Simulation summary

Compound	Case	Functional	Remark	Forward barrier [eV]	Reverse barrier [eV]	Reaction energy (final less initial state) [eV]
three-coordinated Si dangling-bond site (all three neighbours O) near the interface of SiO2 on a Si(001) substrate, interface model 3	3.6 Å into the amorphous SiO2 from interface 2, total charge 0, reaction: Si-H + HCl → Si-Cl + H2	HISS	one path at one site in one model; not checked against measurements	1.85	2.25	-0.40